- orthorhombic scandium zirconium telluride Sc2ZrTe4 (space group Cmmm, No. 65): r2SCAN wavenumber of the lowest-lying optical phonon at the Brillouin zone centre (negative if imaginary) 47.87 cm-1
- AlN (space group F-43m): PBEsol mean phonon thermal conductivity κph at a temperature of 300 K 283.4 W m-1 K-1, isotopically pure lattice thermal conductivity κ_pure at 300 K, averaged over x, y and z 283.9 W m-1 K-1 [experiment: AlN (P63mc): thermal conductivity 250 W/(m K) (ceramic)]
- cubic LaYCu4 intermetallic (space group F-43m, No. 216): vdW-DF-cx near-Fermi-level density of states (DOS, window half-width ≈ 0.2 eV) 1.037 states/eV per atom
- trigonal V2Au2MgBaO8 (space group P-3, No. 147): r2SCAN+D3(BJ)-ATM wavenumber of the lowest-lying optical phonon at the Brillouin zone centre (negative if imaginary) 17.38 cm-1, mean electronic dielectric constant ε∞ 5.179, directionally averaged long-wavelength refractive index 2.276, birefringence Δn (ne − no) -0.149
- rock salt CsF (space group Fm-3m, No. 225), +1.6% strain along the [001] axis, no transverse cell relaxation: LDA (remark: doubtful) harmonic mean of the directional hole effective masses 1.901 m_e
- monoclinic Hf3MoGa2 intermetallic (space group P2/m, No. 10): SevenNet-0 (machine-learned potential) (remark: doubtful: it relaxed to a cell whose proportions differ from the given one's by over 8%) frequency of the highest optical mode at Γ in the computed cell 149.7 cm-1
- monoclinic K2TeO3 (space group Cc, No. 9): MACE-MPA-0 (machine-learned potential) wavenumber of the lowest-lying optical phonon at the Brillouin zone centre (negative if imaginary) 45.10 cm-1
- trigonal Cu3RbTeSe (space group P3m1, No. 156): HSE06 atomic volume 31.3 A^3/atom
- tetragonal Sc3RuAg2 intermetallic (space group P4/mmm, No. 123), +2% [001] uniaxial strain: rev-vdW-DF2 calculated bandgap energy 0.00 eV
- hexagonal GaHf4C2Se (space group P-6m2, No. 187): r2SCAN+rVV10 formation enthalpy -1.13 eV per atom
- hexagonal LaAg2Al3 intermetallic (space group P6/mmm, No. 191): rMS-RPBEl near-Fermi-level density of states (DOS, window half-width ≈ 0.2 eV) 0.288 states/eV per atom
- Ti3NiPd2Ge3 (space group Amm2): LDA near-Fermi-level density of states (DOS, window half-width ≈ 0.4 eV) 0.659 states/eV per atom, alloy formation enthalpy from the P-62m parent compounds TiPdGe and TiNiGe 1.490 meV per atom
- trigonal Rb6OPo2 (space group P-3m1, No. 164): rev-vdW-DF2 (remark: doubtful) harmonic mean of the directional hole effective masses 0.801 m_e
- tetragonal Au5Pt intermetallic (space group P4/mmm, No. 123): PET-OMAD-S (machine-learned potential) formation enthalpy 0.02 eV per atom
- cubic sodium gold bromide Na2AuBr (space group Fm-3m, No. 225): vdW-DF3-opt2 formation enthalpy -0.85 eV per atom
- trigonal barium cobalt oxide BaCo2O6 (space group P-31m, No. 162): PBEsol+SOC net magnetization 0.44 Bohr magnetons per atom
- Mg2PtCu (space group Cmmm), on the lattice of Mg2PtPd: HSE06 (remark: doubtful) average vF 10.24 10⁵ m/s
- rhombohedral Zn2Be3SeTe4 (space group R3m, No. 160): r2SCAN wavenumber of the lowest-lying optical phonon at the Brillouin zone centre (negative if imaginary) 38.88 cm-1
- hexagonal nickel silicide Ni2Si3 (space group P63/mmc, No. 194): r2SCAN+rVV10 near-Fermi-level density of states (DOS, window half-width ≈ 0.2 eV) 0.264 states/eV per atom
- orthorhombic ordered Ga0.4Al0.6N (space group Imm2, No. 44): PET-OMat-S (machine-learned potential) atomic volume 11.1 A^3/atom
- tetragonal cadmium tin arsenide CdSnAs2 (space group P-4m2, No. 115), (001) biaxial strain, ε∥ = +2.4%, ε⊥ = 0: PET-OMat-S (machine-learned potential) strain energy per atom 9.378 meV per atom, direction-averaged in-plane stress σip (positive for tension) 2.066 GPa
- Cs2CdGeCl6 (space group Fm-3m): HSE06 calculated bandgap energy 2.74 eV
- tetragonal SrCa2Ga intermetallic (space group P4mm, No. 99): PBEsol (remark: without LO-TO splitting) highest phonon wavenumber at q = 0 (without LO–TO splitting) 160 cm-1
- monoclinic ordered Si0.5Sn0.25Ge0.25 (space group Cc, No. 9), +1% [001] uniaxial strain: PBEsol strain energy per atom 0.875 meV per atom, σ_uniaxial (tensile > 0) 1.180 GPa